{"compound": "Sr2Pd6ZnB", "space_group": "R-3m", "method": "r2SCAN", "average QTAIM charge of Sr [e]": 1.39, "average QTAIM charge of Pd [e]": -0.52, "average QTAIM charge of Zn [e]": 0.13, "average QTAIM charge of B [e]": 0.21}
{"compound": "CaIrF6", "space_group": "R-3", "method": "r2SCAN", "average QTAIM charge of Ca [e]": 1.72, "average QTAIM charge of Ir [e]": 2.21, "average QTAIM charge of F [e]": -0.65}
{"compound": "KTl2HoCl6", "space_group": "R-3", "method": "r2SCAN+rVV10", "average QTAIM charge of K [e]": 0.86, "average QTAIM charge of Tl [e]": 0.77, "average QTAIM charge of Ho [e]": 2.12, "average QTAIM charge of Cl [e]": -0.75}
{"compound": "CaAu6In", "space_group": "Pm-3", "method": "r2SCAN", "average QTAIM charge of Ca [e]": 1.41, "average QTAIM charge of Au [e]": -0.39, "average QTAIM charge of In [e]": 0.91}
{"compound": "SrCaAg2", "space_group": "P4/mmm", "method": "r2SCAN", "average QTAIM charge of Sr [e]": 1.27, "average QTAIM charge of Ca [e]": 1.34, "average QTAIM charge of Ag [e]": -1.31}
{"compound": "Cu2MgSbSe4", "space_group": "I-42m", "method": "r2SCAN+rVV10", "average QTAIM charge of Cu [e]": 0.44, "average QTAIM charge of Mg [e]": 1.63, "average QTAIM charge of Sb [e]": 0.97, "average QTAIM charge of Se [e]": -0.87}
{"compound": "Na3Cd2Cl7", "space_group": "Cmc21", "method": "r2SCAN", "average QTAIM charge of Na [e]": 0.89, "average QTAIM charge of Cd [e]": 1.23, "average QTAIM charge of Cl [e]": -0.73}
{"compound": "YMgZn5", "space_group": "Pnma", "method": "r2SCAN", "average QTAIM charge of Y [e]": 1.58, "average QTAIM charge of Mg [e]": 1.54, "average QTAIM charge of Zn [e]": -0.62}